formula, system, functional, remark, slab deformation energy [eV], adsorbate strain energy (distortion/interaction analysis) [eV], "adsorbate-slab interaction energy, excluding deformation energies [eV]", non-local dispersion part of the adsorption energy [eV]
W(CO)₆ adsorbed on the α-quartz SiO₂ (0001) surface (9.7 geminal silanols nm⁻²), "intact molecule, surface coverage 0.70 nm^-2", r²SCAN+rVV10, -, 0.02, 0.00, -0.63, -0.38
"AlMe3 adsorbed on hydroxylated α-Al2O3(1-102), with 4.1 terminal OH and 4.1 bridging OH per nm²", "intact molecule, surface coverage 0.82 nm^-2", r²SCAN+rVV10, "at best metastable, as a reacted form is lower in r2SCAN+rVV10", 0.86, 0.73, -3.46, -0.39
CoCp(CO)2 adsorbed on amorphous HfO2 with 6.7 OH per nm², "intact molecule, surface coverage 0.84 nm^-2", r²SCAN+rVV10, "one small patch, and a learned potential made the glass", 0.06, 0.01, -1.09, -0.54